{"formula": "RbO3Br", "sg": "R3m, #160", "xc": "MACE-MPA-0 (machine-learned potential)", "remark": "doubtful: it relaxed to a cell whose proportions differ from the given one's by over 8%", "average volume per atom [Å3/atom]": 20.5}
{"formula": "disilver fluoride", "sg": "P-3m1, #164", "case": "(11-20) face, 5.8 Å thick film", "xc": "r²SCAN", "DOS within ~0.2 eV of E_F [states/eV per atom]": 0.143}
{"formula": "CdMnTe2 (cadmium manganese telluride)", "sg": "P-3m1, #164", "case": "(11-20) face, 6.1 Å thick film", "xc": "DFT-LDA", "magnetic moment per atom [μ_B/atom]": 1.07}
{"formula": "1T-PtSe2", "sg": "P-3m1", "case": "Bi substituting for Se, 1 in 18", "xc": "PBE+D3(BJ)", "lattice constant a [Å]": 3.790, "cell length c [Å]": 4.918, "mean dopant-site bond length (CN = 3) [Å]": 2.716, "change in average atomic volume [%]": 2.969}
{"formula": "tantalum diarsenide", "sg": "C2/m, #12", "case": "neutral missing arsenic atom (6-fold site), 36-atom supercell at -0.8% (010) epitaxial strain", "xc": "GGA-PBE", "theoretical energy gap between occupied and unoccupied states [eV]": 0.000}
{"formula": "3R-MoSSe", "case": "nanosheet, 2 layers thick", "xc": "PBE+D3(BJ)", "remark": "doubtful", "conduction band minimum below the vacuum level [eV]": 5.05}
{"formula": "MgCd2PAs", "sg": "P3m1, #156", "case": "(11-20) face, 4.2 Å thick film", "xc": "revPBE", "conduction band minimum below the vacuum level [eV]": 3.76}
{"formula": "rutile germanium oxide", "case": "(001) face, 4.3 Å thick film", "xc": "DFT-LDA", "conduction band minimum below the vacuum level [eV]": 6.47}